crystal & symmetry & functional & density of states within about 0.2 eV of the Fermi level [states/eV per atom] & spin polarisation near the Fermi level [%] & shear modulus (Hill average) [GPa] & Young's modulus (Hill average) [GPa] & elastic constant C11 [GPa] & elastic constant C12 [GPa] \\
\hline
ZrMnZn4 & F-43m & DFT (PBEsol) & 0.296 & -97.80 & 76.04 & 189.5 & 226.4 & 73.19 \\